- Ir3Cr (Pmmn): TM average DOS within approximately ±0.2 eV of the Fermi level 0.910 states/eV per atom
- AuIrTi4(110) slab (P4/mmm), 8.6 Å film: GGA-PBEsol average DOS within approximately ±0.2 eV of the Fermi level 1.213 states/eV per atom
- InZr4SiC2(11-20) slab (P-6m2), 5.0 Å film: r2SCAN+D3(BJ) average DOS within approximately ±0.2 eV of the Fermi level 0.722 states/eV per atom
- Ni8N (Fm-3m): GGA-PBEsol average DOS within approximately ±0.2 eV of the Fermi level 1.371 states/eV per atom, spin polarization near the Fermi level -41.99 %, isotropic shear modulus μ (Hill approximation) 77.57 GPa, E_Hill 209.2 GPa, single-crystal elastic constant C11 310.7 GPa, single-crystal elastic constant C12 190.4 GPa
- MgZrPd2 (Fm-3m), (110) surface, 6.9 Å film: r²SCAN (remark: doubtful) average DOS within approximately ±0.2 eV of the Fermi level 0.718 states/eV per atom
- ordered W0.5Mo0.5Ge2(110) slab (P4/mmm), 7.0 Å film: GGA-PBEsol average DOS within approximately ±0.2 eV of the Fermi level 0.758 states/eV per atom
- V3S4 (C2/m), (010) surface, 4.8 Å film: GGA-PBEsol (remark: not the ground state) average DOS within approximately ±0.2 eV of the Fermi level 0.608 states/eV per atom, spin polarization near the Fermi level 8.43 %, largest local magnetic moment (spin contribution) 1.521 μ_B
- AgZr4(001) slab (I4/mmm), 10.6 Å film: MS-PBEl average DOS within approximately ±0.2 eV of the Fermi level 1.010 states/eV per atom